{"compound": "α-cristobalite SiO2(101) surface with 4.9 single silanol groups per nm²", "system": "band of the Si-O stretch of O bonded to Hf and Si (mixed with the Hf-O stretch of O bonded to Hf and Si; one mode per cell) at the reacting site after the step O-HfCl3* + tBuOH → O-HfCl2(OtBu)* + HCl (earlier: HfCl4 binds at O-H and loses Cl as HCl), lateral cell size 1.6 nm²", "method": "r2SCAN+rVV10", "remark": "such values missed their lab check in r2SCAN+rVV10; the product may have lower forms", "harmonic wavenumber [cm-1]": 1036}
{"compound": "ferroelectric orthorhombic HfO2", "system": "Mg_Hf-Ta_Hf complex, charge 0, spin 1/2, about C1 symmetry, nucleus: O with 3 Hf at 2.01 to 2.22 Å, 2.58 Å from the atom with the most spin", "method": "HSE06", "remark": "this charge is never the stable one; the electron may be partly the host's own", "net p spin on the atom (in its PAW sphere) [electrons]": 0.061}